{"compound": "TiMoAl4", "space_group": "Amm2", "system": "-1% biaxial strain in the (010) plane", "method": "PBEsol", "mean atomic volume [Å³ per atom]": 15.1}